First-principles data

crystal  system  method  remark  result
amorphous In-Ga oxide (In:Ga = 3:1)  O atom (bonded to 3 In; to 4 In without the defect; 2.96 Å from the defect) at interstitial H (charge -1; as H on metal; nearest metals In at 1.8 Å, In at 2.0 Å, Ga at 2.4 Å, In at 2.9 Å and In at 3.5 Å)  r2SCAN  not checked against measurements; a learned potential made the glass; usually not the lowest form at this charge; includes a lasting rearrangement of the glass; without the cell's charged background, about 0.2 eV higher per unit of positive charge; with the core hole its sign may differ  ΔEB(O 1s, initial state) with respect to the pristine-film O average -0.37 eV; O 1s BE shift (initial state only, same atom, defective minus pristine) -0.07 eV
the (01-12) surface of α (corundum, R-3c) Al2O3  with water at a chemical potential of -1.0 eV from a free molecule's energy at 0 K, lowest termination found  r2SCAN+rVV10  not checked against measurements  water coverage 8.2 H2O per nm²
gas-phase dissociation MoEt⁺ (rearranged) → Mo + C2H5⁺  -  ωB97M-V//ωB97X-D3(BJ)  not checked against measurements  D(0 K) 3.32 eV
pristine Si(100) in the p(2×2) asymmetric-dimer structure  band of the Hf-Cl stretch of Cl bonded to Hf (mixed with the motion of the slab's own bonds; the lower in wavenumber of 2 such; one mode per cell) at the reacting site after the step HfCl4 → HfCl3* + Cl*, in-plane cell area of 1.2 nm²  PBEsol  not checked against measurements; the product may have lower forms; less sure, as it couples to atoms that were held; rough, from few k-points  IIR per cell (in-plane, x + y) 110 km/mol
bare (001) surface of C54-TiSi₂  surface Ti atom (bonded to 8 Si, and to C of the adsorbate; level with the adsorbate-free surface's top heavy atom) beside reacted octafluorocyclobutane (split into F (on Ti), C4F5 (on Ti) and 2 × F (on Si and Ti)), surface coverage 0.64 nm⁻²  r2SCAN+rVV10  the thin slab distorts; the surface is metastable, as it has a lower form; other products may be lower  minimum bond distance r_min(Ti–Si) 2.60 angstrom; longest Ti-Si bond distance 2.84 angstrom; r(Ti_surf–C_ads) 2.15 angstrom
gas-phase reaction BH2(NH2) → BH2 + NH2  -  a collision-limit estimate on CCSD(T)//PBE0-D3(BJ)  not checked against measurements  log10 k∞ (s⁻¹), upper bound, 200 °C -46.0; log10 k∞ (s⁻¹), upper bound, 300 °C -34.8; log10 k∞ (s⁻¹), upper bound, 400 °C -26.8
W native oxide, modeled as a-WO₃ with 4.1 OH/nm²  reaction O-[C3H9Si]* + HfCl4 → O-HfCl3* + [C3H9Si]Cl at a full inhibitor layer of (dimethylamino)trimethylsilane (bound by SiMe3(NMe2) + H* → SiC3H9* + C2H7N; 2.7 per nm²), A = 1.46 nm² per cell  rev-vdW-DF2//r2SCAN+rVV10  not checked against measurements; from a constrained structure, not a true saddle; one patch of a glass that a learned potential made  apparent activation energy relative to the separated reactants 1.89 eV; activation energy from the adsorbed state 2.23 eV
amorphous Ga-Zn-O with Ga:Zn = 1:5  O atom (neighbours Ga at 1.88 Å (which has 4 O), Ga at 1.89 Å (4 O), Zn at 2.06 Å (3 O), Zn at 2.31 Å (4 O); 3.66 Å from the defect) at an O vacancy holding one H (charge 0; as H on metal; the missing O was bonded to 1 Ga and 3 Zn; nearest metals Ga at 1.6 Å, Zn at 2.0 Å, Zn at 2.1 Å, Zn at 2.8 Å and Ga at 3.2 Å)  r2SCAN  a learned potential made the glass; this form is never the stable one in HSE06  s-like net spin within the atom's PAW radius 0.005 electrons; p-orbital spin population in the atom's PAW sphere 0.030 electrons